Calculated properties

Calculations on WVC2 [P3m1, trigonal] with PBE yield a density of states within about 0.4 eV of the Fermi energy of 0.539 states/eV per atom.

Calculations on Ti3Nb3Al2C4 [P3m1] with r2SCAN yield a density of states within about 0.4 eV of the Fermi energy of 0.342 states/eV per atom.

With PBEsol+U, we obtain for TiIr3O8 [C2/m, monoclinic] a density of states within about 0.4 eV of the Fermi energy of 0.418 states/eV per atom.

With MS2, we obtain for rutile vanadium(IV) oxide (initial structure: rutile) a density of states within about 0.4 eV of the Fermi energy of 0.371 states/eV per atom, a spin polarization near EF of 99.44 % and a max. atomic spin moment ms of 1.108 μB.

With optB88-vdW, we obtain for W4Mo2Ir3Ag3 [Pm, monoclinic] (-3% biaxial strain parallel to (001)) a density of states within about 0.4 eV of the Fermi energy of 0.648 states/eV per atom.

Calculations on MnFe2Pt4Ni5 [P4mm, tetragonal] (+3% [001] uniaxial strain) with PBEsol yield a density of states within about 0.4 eV of the Fermi energy of 0.893 states/eV per atom, a spin polarization near EF of -34.22 %, a max. atomic spin moment ms of 3.459 μB, an energy relative to the unstrained structure of 5.944 meV per atom and a uniaxial stress σ (positive in tension) of 5.253 GPa.

Calculations on Hf3NbO8 [P4/mmm] with PBE (remark: doubtful) yield a density of states within about 0.4 eV of the Fermi energy of 0.309 states/eV per atom.

Calculations on Zr4Co7Ge6 [Im-3m, cubic] (+3.6% (111) biaxial strain, out-of-plane dimension fixed) with r2SCAN yield a density of states within about 0.4 eV of the Fermi energy of 0.534 states/eV per atom.

Calculations on Mo3VS2Te6 [Pmm2] (-3% biaxial strain in the (010) plane) with LDA (remark: doubtful) yield a density of states within about 0.4 eV of the Fermi energy of 0.333 states/eV per atom.

Calculations on ω-tungsten diboride (-2.4% biaxial strain parallel to (10-10)) with PBE yield a density of states within about 0.4 eV of the Fermi energy of 0.260 states/eV per atom, an energy relative to the unstrained structure of 26.74 meV per atom and a mean in-plane stress σ∥ (positive = tensile) of -19.72 GPa.

Calculations on MnFe5Ni6 [P4/mmm, tetragonal] (-3% (001) biaxial strain, out-of-plane dimension fixed) with PBE yield a density of states within about 0.4 eV of the Fermi energy of 0.871 states/eV per atom, a spin polarization near EF of -2.26 % and a max. atomic spin moment ms of 2.484 μB.

Calculations on Sr3Ir2S7 [C2/m] with PBEsol yield a density of states within about 0.4 eV of the Fermi energy of 0.494 states/eV per atom.